{"formula": "C on O's site with added H near the interface of amorphous SiO2 on amorphous InGaZnO4", "case": "1.2 Å into the amorphous SiO2 from interface 1", "xc": "HISS", "remark": "one site in one model; includes a wider rearrangement of the stack; an unsure charge correction; its depth differs with its charge; the passivant doesn't stay bonded at the defect; not checked against measurements", "energy released on binding a free H atom, with the Fermi level at the valence-band maximum of amorphous InGaZnO₄ [eV]": 5.53}